At the transition-state theory on RPBE//r2SCAN+rVV10 level, the reaction Cl* + H* → HCl(g) (recombinative desorption) at neighbouring atoms of two dimers in one row (Ge-Cl and Ge-H) on otherwise H-covered Si(001)-2×1, with its top three layers of Ge (2.36 nm² surface cell) (remark: r2SCAN+rVV10 missed its lab check on barriers; the saddle may be that of another motion) shows a log10 of the rate coefficient for crossing the barrier, in s⁻¹, at 400 °C of 3.1, a log10 of the rate coefficient for crossing the barrier, in s⁻¹, at 600 °C of 5.9, a log10 of the rate coefficient for crossing the barrier, in s⁻¹, at 800 °C of 7.6 and a log10 of the rate coefficient for crossing the barrier, in s⁻¹, at 1000 °C of 8.8.

At the transition-state theory on r2SCAN+rVV10 level, the reaction O-H* + Si(nPr)Cl3 → O-Si(nPr)Cl2* + HCl (first ligand exchange) on OH-covered a-SiO2 with 4.1 OH nm⁻² (1.45 nm² surface cell) (remark: this method missed its lab check on barriers; a higher saddle may lie on the way; one patch of a glass that a learned potential made) shows a log10 k_ads→TS (k in s⁻¹) at 300 °C of 0.7 and a log10 k_ads→TS (k in s⁻¹) at 400 °C of 2.3.

At the transition-state theory on HSE06-D3(BJ)//r2SCAN+rVV10 level, the reaction Cl* + H* → HCl(g) (recombinative desorption) at two top atoms that surface each other across a trough (Si-Cl and Si-H) on hydrogen-passivated silicon (110) surface outside the reaction site (1.25 nm² surface cell) (remark: r2SCAN+rVV10 missed its lab check on barriers; the products lie above the transition state) shows a log10 of the rate coefficient for crossing the barrier, in s⁻¹, at 400 °C of -7.5, a log10 of the rate coefficient for crossing the barrier, in s⁻¹, at 600 °C of -2.5, a log10 of the rate coefficient for crossing the barrier, in s⁻¹, at 800 °C of 0.6 and a log10 of the rate coefficient for crossing the barrier, in s⁻¹, at 1000 °C of 2.8.

At the transition-state theory on rev-vdW-DF2//r2SCAN+rVV10 level, the etch step *RuO3 + *O → RuO4(g) (the Ru is an adatom, and takes O from the terrace) on Ru(0001) with 1.0 O/nm² on the terrace (1.01 nm² surface cell) (remark: not checked against measurements; a higher saddle may lie on the way; the products lie above the transition state; the saddle may be that of another motion) shows a log10 of the rate coefficient for barrier crossing in s⁻¹ at 25 °C of -0.2, a log10 of the rate coefficient for barrier crossing in s⁻¹ at 250 °C of 5.5 and a log10 of the rate coefficient for barrier crossing in s⁻¹ at 600 °C of 8.6.

At the transition-state theory on r2SCAN+rVV10 level, the ligand transfer F* + HCOOH → HCOO* + HF, which hands HCOO to a top Zn atom (originally bonded to 4 F and 1 O) on fluorinated wurtzite ZnO(10-10), with 11.9 F per nm² (1.34 nm² cell) (remark: this method missed its lab check on barriers; a lower path may exist; the products lie above the transition state; the surface is metastable, as it has a lower form) shows a log10 k_ads→TS (s⁻¹) at 150 °C, adsorbed state as reactant of 7.2, a log10 k_ads→TS (s⁻¹) at 250 °C, adsorbed state as reactant of 8.2 and a log10 k_ads→TS (s⁻¹) at 350 °C, adsorbed state as reactant of 8.9.

According to transition-state theory on ωB97M-V//r2SCAN+rVV10, the reaction O-H* + O-MoF5* → (O)2MoF4* + HF (later ligand exchange; following O-H* + MoF6 → O-MoF5* + HF; the grafted Mo is bonded to one O of the surface) on α-phase Al2O3(0001) surface after hydroxylation, with an areal density of bridging OH of 15.3 nm⁻² (1.37 nm² surface cell) (remark: r2SCAN+rVV10 missed its lab check on barriers; a higher saddle may lie on the way; a lower path may exist) has a log10 of the rate coefficient for crossing the barrier, in s⁻¹, at 100 °C of -8.3, a log10 of the rate coefficient for crossing the barrier, in s⁻¹, at 200 °C of -4.1, a log10 of the rate coefficient for crossing the barrier, in s⁻¹, at 300 °C of -1.4 and a log10 of the rate coefficient for crossing the barrier, in s⁻¹, at 400 °C of 0.6.

According to transition-state theory on RPBE//r2SCAN+rVV10, the etch step *AgF + *F → AgF2(g) (the Ag is an adatom, and takes F from the terrace) on Ag(111) with 3.5 F/nm² on the terrace (1.15 nm² surface cell) (remark: not checked against measurements; a lower path may exist; the products lie above the transition state) has a log10 of the rate coefficient for barrier crossing in s⁻¹ at 25 °C of 11.5, a log10 of the rate coefficient for barrier crossing in s⁻¹ at 250 °C of 11.9 and a log10 of the rate coefficient for barrier crossing in s⁻¹ at 600 °C of 12.2.

According to transition-state theory on r2SCAN+rVV10, the reaction PH2* → PH* + H* (decomposition of an adsorbed fragment; the group's H moves to a surface Si atom that is two bonds from its site) at two neighbouring atoms of a step's edge (Si-PH2 and bare Si) on stepped (000-1) surface of 4H-SiC (bilayer step height), all other surface sites capped by H (2.62 nm² surface cell) (remark: this method missed its lab check on barriers) has a log10 of the rate coefficient for crossing the barrier, in s⁻¹, at 1100 °C of 11.6, a log10 of the rate coefficient for crossing the barrier, in s⁻¹, at 1350 °C of 11.8 and a log10 of the rate coefficient for crossing the barrier, in s⁻¹, at 1600 °C of 12.0.

At the transition-state theory on RPBE//r2SCAN+rVV10 level, the reaction Cl* + H* → HCl(g) (recombinative desorption) at neighbouring atoms of two dimers in one row (Si-Cl and Si-H) on Si(001)-(2×1) with H on the surrounding sites and one subsurface Sb atom right under the reaction site (2.36 nm² surface cell) (remark: r2SCAN+rVV10 missed its lab check on barriers; the products lie above the transition state) shows a log10 of the rate coefficient for crossing the barrier, in s⁻¹, at 400 °C of 0.0, a log10 of the rate coefficient for crossing the barrier, in s⁻¹, at 600 °C of 3.1, a log10 of the rate coefficient for crossing the barrier, in s⁻¹, at 800 °C of 5.1 and a log10 of the rate coefficient for crossing the barrier, in s⁻¹, at 1000 °C of 6.4.